Computed values

BaMn(SO4)2 [C2/m] / r2SCAN+U / mean-field ordering temperature 6.5 K / Weiss constant θ -7.4 K
MoMn2Pt9 [P4/mmm] / r2SCAN / magnetization M 0.9 μB/atom
SrRu2B2 [I4/mmm] / r2SCAN / average Sr Bader charge 1.43 e / average Ru Bader charge -0.40 e / average B Bader charge -0.32 e
Y2NiPtSi4 [Amm2] / r2SCAN / 11 component of the elastic stiffness tensor in Voigt notation 207 GPa / 12 component of the elastic stiffness tensor in Voigt notation 70.9 GPa / 13 component of the elastic stiffness tensor in Voigt notation 121 GPa / 22 component of the elastic stiffness tensor in Voigt notation 190 GPa / 23 component of the elastic stiffness tensor in Voigt notation 109 GPa / 33 component of the elastic stiffness tensor in Voigt notation 211 GPa
CaLaMg [I4mm, no. 107] / r2SCAN / imaginary dielectric function ε_2 (interband only) at 3 eV 7.6 / imaginary dielectric function ε_2 (interband only) at 5 eV 2.4
BiCdO2F [P2_1/m, no. 11] / r2SCAN+rVV10 / m_h* along b 1.1 m_e / hole effective mass m_h* at 8° to the [101] axis 1.9 m_e / valence-band hole effective mass at an angle of 24° to a 3.0 m_e
MnSe2 [R-3m, no. 166] / r2SCAN+rVV10 / average Mn Bader charge 1.15 e / average Se Bader charge -0.58 e
C28H22Ag2Cl2O8 [P-1, no. 2] / r2SCAN+rVV10 / energy offset between the first and second valence bands 0.80 eV
HfFe6Al6 [Immm, no. 71] / r2SCAN / magnitude of the spin contribution to the hafnium magnetic moment in the presence of SOC 0.18 μB / magnitude of the spin contribution to the iron magnetic moment in the presence of SOC 2.19 μB / net spin magnetisation including spin-orbit coupling 11.94 μB per formula unit
Cu2Ag3 [C2/m, no. 12] / r2SCAN / σ_abs/V for a small spherical nanoparticle in water at λ = 400–700 nm 34 μm²/μm³ / σ_abs/V for a small spherical nanoparticle in water at λ = 700–1350 nm 0.78 μm²/μm³
TaNb2In [Cmmm, no. 65] / r2SCAN / formation energy 0.0 eV per atom
CaLa2Sb2 [P4/mbm, no. 127] / r2SCAN+rVV10 / L* (CIELAB colour) 67 / CIELAB a* (+ red, − green) 3 / colour coordinate b* -4 / chroma in the CIE L*a*b* colour space 5